Simulation summary

With RPBE, we obtain for GB diffusion of H in the Σ5 (210)[001] symmetric tilt GB of fcc Rh (remark: the same calculation in r2SCAN missed its lab check) an energy of the substitutional H above the most stable state of H there of 0.93 eV and an energy of the interstitial H above the most stable state of H there of 0.00 eV.

With RPBE, we obtain for H diffusion along the Σ9 (114)[1-10] symmetric tilt grain boundary in bcc Mo (remark: the same calculation in r2SCAN missed its lab check) an energy of the substitutional H above the most stable state of H there of 1.44 eV and an energy of the interstitial H above the most stable state of H there of 0.00 eV.

With RPBE, we obtain for bulk diffusion of H in fcc Al (remark: the same calculation in r2SCAN missed its lab check) an energy of the substitutional H above the most stable state of H there of 0.30 eV and an energy of the interstitial H above the most stable state of H there of 0.00 eV.

Calculations on GB diffusion of H in the Σ5 (310)[001] symmetric tilt GB of fcc Ag with DFT (r2SCAN) (remark: this method missed its lab check) yield an energy of the substitutional H above the most stable state of H there of 0.46 eV and an energy of the interstitial H above the most stable state of H there of 0.00 eV.